First-principles data

* Re-doped HfS₂ (P3̅m1), 11.1% Re_Hf, 1.7×10²¹ cm⁻³, layered bulk, neutral dopants in a periodic supercell, undoped r2SCAN+rVV10 lattice parameters, without SOC: HSE06 on r²SCAN+rVV10 geometries (remark: not checked against measurements; one dopant per cell can't show mixed charge states) host-band free-carrier density normalised to the dopant density 0.00
* cubic SiC (3C, F-43m) with 6.25% of the silicon atoms replaced by lead (3.0×10²¹ cm⁻³), periodic dopants in charge state q = 0, undoped lattice parameters from r2SCAN, w/o SOC: LAK on r²SCAN geometries (remark: not checked against measurements) host-band free-carrier density normalised to the dopant density 0.00
* MgZnO₂ in space group Pmc2₁ doped to 1.3×10²¹ cm⁻³ with W on the Mg sublattice (6.25% of sites), ordered alloy, neutral dopant supercell, cell not relaxed after doping (undoped r2SCAN lattice), m site, no spin-orbit: TASK on r²SCAN geometries (remark: not checked against measurements; another form is close in energy, and other methods may prefer it; one dopant per cell can't show mixed charge states) host-band free-carrier density normalised to the dopant density 0.00
* MgZnO₂ in space group Pmc2₁ doped to 2.6×10²¹ cm⁻³ with W on the Zn sublattice (12.5% of sites), ordered alloy, neutral dopant supercell, cell not relaxed after doping (undoped r2SCAN lattice), m site, no spin-orbit: TASK on r²SCAN geometries (remark: not checked against measurements; the host is distorted throughout the cell; another form is close in energy, and other methods may prefer it; one dopant per cell can't show mixed charge states) host-band free-carrier density normalised to the dopant density 0.00